monoclinic V₂OF₈ [Cc] by r2SCAN+U+rVV10 => shear modulus 16 GPa, Young's modulus 39 GPa
tetragonal TlInP₂ [I4̄2d] by r2SCAN+rVV10 => shear modulus 30 GPa, Young's modulus 79 GPa